We ran DFT-PBEsol on C15 ScAl2 [Fd-3m] and found that its volume is 18 Å³/atom.
We ran r2SCAN+rVV10 on tetragonal PtTl₂Bi₂ [P4bm, No. 100] and found that its volume is 27 Å³/atom.